amorphous InGaZnO4 of low density (4.75 g/cm³), O vacancy with two H 3.0 Å away (charge +1; as H2; the missing O was bonded to 1 Ga and 2 Zn; the metals nearest to the vacant site are Ga at 1.8 Å, Zn at 2.6 Å, Zn at 2.8 Å, In at 3.1 Å and Ga at 3.7 Å) by r2SCAN (remark: not checked against measurements; a learned potential made the glass; the structure isn't a minimum in HSE06; this form is never the stable one in HSE06) → rms EPR linewidth ΔB_rms (whole pattern, In, Ga and H hyperfine structure) 118.4 mT, root-mean-square width of the entire electron spin resonance spectrum arising from indium, gallium and hydrogen hyperfine interactions (neglecting the nucleus that broadens it most) 3.3 mT, spin participation ratio (as a fraction of a cell of about 170 atoms) 0.023